Calculated properties

Formula & Symmetry & Case & Theory & Remark & Result \\
\hline
tetragonal Al2 S1 Se2 & #109 & - & r²SCAN & doubtful: two programs disagree under PBEsol & avg. NN distance r$_{NN}$ 2.290 angstrom \\
monoclinic Cd5 Pb1 Se6 & #12 & at the lattice parameters of PbSn$_{5}$Se$_{6}$ & r²SCAN & - & avg. NN distance r$_{NN}$ 2.812 angstrom; average Cd-site bond length (6 nearest neighbors) 3.005 angstrom \\